Calculations on the S–S complex (SC–SC) in carbon (C) [Fd-3m, #227] (lowest-energy structure taken separately for each charge) with r2SCAN meta-GGA yield a lowest principal value of the defect elastic dipole, q = +1, Fermi energy at the valence-band maximum (expansion positive) of 28.8 eV, an elastic dipole tensor, middle principal component, q = +1, E_F at VBM, positive if the defect expands the lattice of 32.5 eV and a P_max(q = +1, E_F = E_VBM), largest eigenvalue of the elastic dipole tensor (positive = expansion) of 72.3 eV.
Calculations on Ni in an interstitial position (Ni_i) in α-quartz germanium dioxide (at the lowest point of the migration energy curve) with DFT (PBEsol) (remark: a rival form or path lies close; the supercell may bias an open shell's anisotropy; not checked against measurements) yield a lowest principal value of the defect elastic dipole, q = +2, Fermi energy at the valence-band maximum (expansion positive) of -0.7 eV, an elastic dipole tensor, middle principal component, q = +2, E_F at VBM, positive if the defect expands the lattice of 0.5 eV and a P_max(q = +2, E_F = E_VBM), largest eigenvalue of the elastic dipole tensor (positive = expansion) of 3.4 eV.
With HSE06 hybrid DFT, we obtain for the Ge–Zn complex (GeIn–ZnIn) in bixbyite indium oxide [Ia-3, #206] (lowest-energy structure taken separately for each charge) (remark: not checked against measurements) a lowest eigenvalue of the elastic dipole tensor in charge state 0 (positive for lattice expansion) of -18.1 eV, an intermediate principal elastic dipole component, charge 0 (sign convention: positive = expansive) of -14.1 eV and a largest eigenvalue of the defect force-dipole tensor at charge 0 (positive when the defect expands the lattice) of -12.6 eV.
Calculations on the N–N complex (NO–NO) in zirconium silicate (ZrSiO4) [I41/amd, #141] (lowest-energy structure taken separately for each charge) with DD-r²SCAN (remark: the pair may not be bound; not checked against measurements) yield a lowest principal value of the defect elastic dipole, q = -2, Fermi energy at the valence-band maximum (expansion positive) of 9.1 eV, an elastic dipole tensor, middle principal component, q = -2, E_F at VBM, positive if the defect expands the lattice of 9.9 eV and a P_max(q = -2, E_F = E_VBM), largest eigenvalue of the elastic dipole tensor (positive = expansion) of 16.4 eV.
With DD-r²SCAN, we obtain for a vacancy of Si next to interstitial H in 3C-SiC [F-43m] (in its lowest form at each charge) (remark: the spin is unsure; not checked against measurements) a lowest principal value of the defect elastic dipole, q = -1, Fermi energy at the valence-band maximum (expansion positive) of 3.2 eV, an elastic dipole tensor, middle principal component, q = -1, E_F at VBM, positive if the defect expands the lattice of 3.2 eV and a P_max(q = -1, E_F = E_VBM), largest eigenvalue of the elastic dipole tensor (positive = expansion) of 7.1 eV.
With DD-r²SCAN, we obtain for Y on Hf's site next to Y on Zr's site in HfZrO4 [Pc] (an ordered alloy, in its lowest form at each charge) (remark: not checked against measurements) a lowest eigenvalue of the elastic dipole tensor in charge state 0 (positive for lattice expansion) of 14.8 eV, an intermediate principal elastic dipole component, charge 0 (sign convention: positive = expansive) of 29.3 eV and a largest eigenvalue of the defect force-dipole tensor at charge 0 (positive when the defect expands the lattice) of 32.5 eV.
Calculations on the Be–vacancy complex (BeY–VY) in bixbyite yttrium oxide (at the lowest point of the migration energy curve) with HSE06 hybrid DFT (remark: the pair may not be bound; a rival form or path lies close; not checked against measurements) yield a lowest principal value of the defect elastic dipole, q = -4, Fermi energy at the valence-band maximum (expansion positive) of -0.4 eV, an elastic dipole tensor, middle principal component, q = -4, E_F at VBM, positive if the defect expands the lattice of 5.3 eV and a P_max(q = -4, E_F = E_VBM), largest eigenvalue of the elastic dipole tensor (positive = expansion) of 23.7 eV.
Calculations on the N–N complex (NO–NO) in rock-salt magnesium oxide (lowest-energy structure taken separately for each charge) with HSE06 hybrid DFT (remark: the supercell may bias an open shell's anisotropy; not checked against measurements) yield a lowest principal value of the defect elastic dipole, q = +2, Fermi energy at the valence-band maximum (expansion positive) of 6.5 eV, an elastic dipole tensor, middle principal component, q = +2, E_F at VBM, positive if the defect expands the lattice of 12.1 eV and a P_max(q = +2, E_F = E_VBM), largest eigenvalue of the elastic dipole tensor (positive = expansion) of 26.7 eV.
Calculations on Cr in an interstitial position (Cr_i) in anatase (titanium dioxide) (at the lowest point of the migration energy curve) with HSE06 hybrid DFT (remark: a rival form or path lies close; the supercell may bias an open shell's anisotropy; not checked against measurements) yield a lowest principal value of the defect elastic dipole, q = +3, Fermi energy at the valence-band maximum (expansion positive) of 12.3 eV, an elastic dipole tensor, middle principal component, q = +3, E_F at VBM, positive if the defect expands the lattice of 18.7 eV and a P_max(q = +3, E_F = E_VBM), largest eigenvalue of the elastic dipole tensor (positive = expansion) of 18.7 eV.
With DD-r²SCAN, we obtain for C on O's site next to Mg on Si's site in alpha-quartz SiO2 [P3221] (in its lowest form at each charge) (remark: the spin is unsure; the supercell may bias an open shell's anisotropy; not checked against measurements) a lowest eigenvalue of the elastic dipole tensor in charge state 0 (positive for lattice expansion) of -15.7 eV, an intermediate principal elastic dipole component, charge 0 (sign convention: positive = expansive) of 0.4 eV and a largest eigenvalue of the defect force-dipole tensor at charge 0 (positive when the defect expands the lattice) of 13.0 eV.
With HSE06 hybrid DFT, we obtain for Y on Hf's site next to a vacancy of O in monoclinic HfO2 [P21/c] (in its lowest form at each charge) (remark: not checked against measurements) a lowest principal value of the defect elastic dipole, q = +1, Fermi energy at the valence-band maximum (expansion positive) of 4.5 eV, an elastic dipole tensor, middle principal component, q = +1, E_F at VBM, positive if the defect expands the lattice of 8.1 eV and a P_max(q = +1, E_F = E_VBM), largest eigenvalue of the elastic dipole tensor (positive = expansion) of 8.3 eV.
Calculations on a Pb substitutional on Al (PbAl) in α-alumina (lowest-energy structure taken separately for each charge) with DD-r²SCAN (remark: not checked against measurements) yield a lowest principal value of the defect elastic dipole, q = -1, Fermi energy at the valence-band maximum (expansion positive) of 17.5 eV, an elastic dipole tensor, middle principal component, q = -1, E_F at VBM, positive if the defect expands the lattice of 41.1 eV and a P_max(q = -1, E_F = E_VBM), largest eigenvalue of the elastic dipole tensor (positive = expansion) of 41.1 eV.
Calculations on Ga on As's site next to a vacancy of As in zinc-blende GaAs [F-43m] (in its lowest form at each charge) with DD-r²SCAN yield a lowest principal value of the defect elastic dipole, q = +1, Fermi energy at the valence-band maximum (expansion positive) of 6.5 eV, an elastic dipole tensor, middle principal component, q = +1, E_F at VBM, positive if the defect expands the lattice of 11.7 eV and a P_max(q = +1, E_F = E_VBM), largest eigenvalue of the elastic dipole tensor (positive = expansion) of 12.6 eV.
With r2SCAN meta-GGA, we obtain for the Ge–Ge complex (GeZr–GeZr) in monoclinic zirconia (lowest-energy structure taken separately for each charge) (remark: not checked against measurements) a lowest eigenvalue of the elastic dipole tensor in charge state 0 (positive for lattice expansion) of -18.8 eV, an intermediate principal elastic dipole component, charge 0 (sign convention: positive = expansive) of -10.6 eV and a largest eigenvalue of the defect force-dipole tensor at charge 0 (positive when the defect expands the lattice) of 3.2 eV.
With DD-r²SCAN, we obtain for a substitutional Pd impurity (PdGe) in diamond-cubic germanium (lowest-energy structure taken separately for each charge) a lowest principal value of the defect elastic dipole, q = +1, Fermi energy at the valence-band maximum (expansion positive) of -3.3 eV, an elastic dipole tensor, middle principal component, q = +1, E_F at VBM, positive if the defect expands the lattice of -2.2 eV and a P_max(q = +1, E_F = E_VBM), largest eigenvalue of the elastic dipole tensor (positive = expansion) of 5.1 eV.
With HSE06 hybrid DFT, we obtain for the Li–S complex (LiAl–SN) in wurtzite aluminum nitride (lowest-energy structure taken separately for each charge) (remark: not checked against measurements) a lowest principal value of the defect elastic dipole, q = -1, Fermi energy at the valence-band maximum (expansion positive) of 10.0 eV, an elastic dipole tensor, middle principal component, q = -1, E_F at VBM, positive if the defect expands the lattice of 20.6 eV and a P_max(q = -1, E_F = E_VBM), largest eigenvalue of the elastic dipole tensor (positive = expansion) of 21.5 eV.
With r2SCAN meta-GGA, we obtain for Si on Sb's site next to interstitial H in zinc-blende GaSb [F-43m] (in its lowest form at each charge) (remark: not checked against measurements) a lowest eigenvalue of the elastic dipole tensor in charge state 0 (positive for lattice expansion) of -1.8 eV, an intermediate principal elastic dipole component, charge 0 (sign convention: positive = expansive) of -1.8 eV and a largest eigenvalue of the defect force-dipole tensor at charge 0 (positive when the defect expands the lattice) of 0.9 eV.
Calculations on the Au–Te complex (AuSi–TeSi) in silicon-I (lowest-energy structure taken separately for each charge) with HSE06 hybrid DFT yield a lowest eigenvalue of the elastic dipole tensor in charge state 0 (positive for lattice expansion) of 4.8 eV, an intermediate principal elastic dipole component, charge 0 (sign convention: positive = expansive) of 11.4 eV and a largest eigenvalue of the defect force-dipole tensor at charge 0 (positive when the defect expands the lattice) of 13.5 eV.
With r2SCAN meta-GGA, we obtain for Ga in an interstitial position (Ga_i) in rhombohedral lanthanum aluminate [R-3c, #167] (at the lowest point of the migration energy curve) (remark: rough, as the host's stress is far from linear; a rival form or path lies close; not checked against measurements) a lowest principal value of the defect elastic dipole, q = +1, Fermi energy at the valence-band maximum (expansion positive) of 21.6 eV, an elastic dipole tensor, middle principal component, q = +1, E_F at VBM, positive if the defect expands the lattice of 22.8 eV and a P_max(q = +1, E_F = E_VBM), largest eigenvalue of the elastic dipole tensor (positive = expansion) of 41.4 eV.
With r2SCAN meta-GGA, we obtain for the S–vacancy complex (SO–VZn) in B4 zinc oxide (lowest-energy structure taken separately for each charge) (remark: not checked against measurements) a lowest eigenvalue of the elastic dipole tensor in charge state 0 (positive for lattice expansion) of -3.4 eV, an intermediate principal elastic dipole component, charge 0 (sign convention: positive = expansive) of 4.9 eV and a largest eigenvalue of the defect force-dipole tensor at charge 0 (positive when the defect expands the lattice) of 7.0 eV.
Calculations on the O–vacancy complex (OF–VF) in calcium fluoride (CaF2) [Fm-3m, #225] (lowest-energy structure taken separately for each charge) with DD-r²SCAN (remark: the supercell may bias an open shell's anisotropy; not checked against measurements) yield a lowest principal value of the defect elastic dipole, q = -1, Fermi energy at the valence-band maximum (expansion positive) of 3.1 eV, an elastic dipole tensor, middle principal component, q = -1, E_F at VBM, positive if the defect expands the lattice of 3.7 eV and a P_max(q = -1, E_F = E_VBM), largest eigenvalue of the elastic dipole tensor (positive = expansion) of 4.1 eV.
Calculations on the Cl–N complex (ClO–NO) in cuprous oxide (Cu2O) [Pn-3m, #224] (lowest-energy structure taken separately for each charge) with HSE06 hybrid DFT (remark: the supercell may bias an open shell's anisotropy; not checked against measurements) yield a lowest principal value of the defect elastic dipole, q = +1, Fermi energy at the valence-band maximum (expansion positive) of 9.9 eV, an elastic dipole tensor, middle principal component, q = +1, E_F at VBM, positive if the defect expands the lattice of 10.8 eV and a P_max(q = +1, E_F = E_VBM), largest eigenvalue of the elastic dipole tensor (positive = expansion) of 12.6 eV.
With DD-r²SCAN, we obtain for the Be–Be complex (BeAl–BeAl) in zinc-blende aluminum arsenide [F-43m, #216] (lowest-energy structure taken separately for each charge) (remark: not checked against measurements) a lowest principal value of the defect elastic dipole, q = -1, Fermi energy at the valence-band maximum (expansion positive) of -12.0 eV, an elastic dipole tensor, middle principal component, q = -1, E_F at VBM, positive if the defect expands the lattice of -7.8 eV and a P_max(q = -1, E_F = E_VBM), largest eigenvalue of the elastic dipole tensor (positive = expansion) of -7.7 eV.
With DD-r²SCAN, we obtain for the Sn–vacancy complex (SnGe–VSi) in zinc-blende Si0.5Ge0.5 (alloy with ordered site occupancies, energetically preferred defect structure taken separately for each charge) (remark: not checked against measurements) a lowest principal value of the defect elastic dipole, q = -2, Fermi energy at the valence-band maximum (expansion positive) of -21.8 eV, an elastic dipole tensor, middle principal component, q = -2, E_F at VBM, positive if the defect expands the lattice of 1.3 eV and a P_max(q = -2, E_F = E_VBM), largest eigenvalue of the elastic dipole tensor (positive = expansion) of 1.3 eV.
Calculations on the As–P complex (AsN–PN) in wurtzite gallium nitride [P63mc, #186] (lowest-energy structure taken separately for each charge) with DD-r²SCAN (remark: not checked against measurements) yield a lowest principal value of the defect elastic dipole, q = +1, Fermi energy at the valence-band maximum (expansion positive) of 30.5 eV, an elastic dipole tensor, middle principal component, q = +1, E_F at VBM, positive if the defect expands the lattice of 43.6 eV and a P_max(q = +1, E_F = E_VBM), largest eigenvalue of the elastic dipole tensor (positive = expansion) of 44.0 eV.
With r2SCAN meta-GGA, we obtain for an Ir substitutional on Ga (IrGa) in β-gallium oxide [C2/m, #12] (lowest-energy structure taken separately for each charge) (remark: not checked against measurements) a lowest eigenvalue of the elastic dipole tensor in charge state 0 (positive for lattice expansion) of 2.3 eV, an intermediate principal elastic dipole component, charge 0 (sign convention: positive = expansive) of 5.0 eV and a largest eigenvalue of the defect force-dipole tensor at charge 0 (positive when the defect expands the lattice) of 6.2 eV.
Calculations on a Re substitutional on Ga (ReGa) in CuAu-I ordered In0.5Ga0.5As [P-4m2, #115] (alloy with ordered site occupancies, energetically preferred defect structure taken separately for each charge) with HSE06 hybrid DFT (remark: not checked against measurements) yield a lowest principal value of the defect elastic dipole, q = +1, Fermi energy at the valence-band maximum (expansion positive) of -1.5 eV, an elastic dipole tensor, middle principal component, q = +1, E_F at VBM, positive if the defect expands the lattice of 0.8 eV and a P_max(q = +1, E_F = E_VBM), largest eigenvalue of the elastic dipole tensor (positive = expansion) of 0.8 eV.
Calculations on a Zr substitutional on Sn (ZrSn) in cassiterite (tin dioxide) (lowest-energy structure taken separately for each charge) with r2SCAN meta-GGA (remark: not checked against measurements) yield a lowest eigenvalue of the elastic dipole tensor in charge state 0 (positive for lattice expansion) of 2.3 eV, an intermediate principal elastic dipole component, charge 0 (sign convention: positive = expansive) of 4.1 eV and a largest eigenvalue of the defect force-dipole tensor at charge 0 (positive when the defect expands the lattice) of 4.1 eV.
With HSE06 hybrid DFT, we obtain for the Al–P complex (AlSi–PSi) in sinoite (disilicon dinitride oxide) (lowest-energy structure taken separately for each charge) (remark: the pair may not be bound; not checked against measurements) a lowest principal value of the defect elastic dipole, q = -2, Fermi energy at the valence-band maximum (expansion positive) of 6.5 eV, an elastic dipole tensor, middle principal component, q = -2, E_F at VBM, positive if the defect expands the lattice of 15.4 eV and a P_max(q = -2, E_F = E_VBM), largest eigenvalue of the elastic dipole tensor (positive = expansion) of 20.8 eV.
Calculations on Pt on Ga's site in zinc-blende GaP [F-43m] (in its lowest form at each charge) with HSE06 hybrid DFT (remark: the spin is unsure; not checked against measurements) yield a lowest principal value of the defect elastic dipole, q = -1, Fermi energy at the valence-band maximum (expansion positive) of -10.3 eV, an elastic dipole tensor, middle principal component, q = -1, E_F at VBM, positive if the defect expands the lattice of 2.3 eV and a P_max(q = -1, E_F = E_VBM), largest eigenvalue of the elastic dipole tensor (positive = expansion) of 2.3 eV.